[v2-sregTM] (001)-oriented Ir2 Nb1 surface [I4₁/amd], 6.0-Å-thick slab: work function = 4.96 eV
[r2SCAN meta-GGA] NiAsS [Pca21], (010) surface, 5.6 Å film: work function = 4.90 eV
[r2SCAN+D3(BJ)-ATM] TiTa4Mo5 [P4/mmm], (110) surface, 6.8 Å film: work function = 4.75 eV
[HSE06 hybrid DFT] (110)-oriented Mo3 Ta1 Ti2 surface [P4mm], 8.9-Å-thick slab: work function = 4.67 eV
[DFT (PBEsol)] Ba2 Bi2 In3, (100) slab, ~12 Å thick, indexed on the ordered crystal's axes, outermost Bi replaced by Pb: work function = 2.98 eV
[DFT (PBEsol)] epsilon-Ag3Sn [Pmmn], (100) surface, 4.8 Å film (remark: doubtful): work function = 4.50 eV
[DFT (PBEsol)] Hf2PtSi2 [P4/mbm], (100) surface, 12.6 Å film: work function = 3.72 eV
[HSE06 hybrid DFT] Rh4InSn6 [I-42m], (001) surface, 14.5 Å film: work function = 4.67 eV
[HSE06 hybrid DFT] (010)-oriented Al6 Cu1 Ru3 surface [Amm2], 4.3-Å-thick slab: work function = 4.63 eV
[AM05] (010)-oriented Pt1 Se1 Te1 surface [P2₁/m], 7.8-Å-thick slab: work function = 5.00 eV
[DFT (PBEsol)] (110)-oriented Al1 Co1 Li1 Ta1 surface [F4̄3m], 16.6-Å-thick slab: work function = 3.55 eV
[r2SCAN meta-GGA] SrCaPtAu [F-43m], (110) surface, 7.6 Å film: work function = 2.75 eV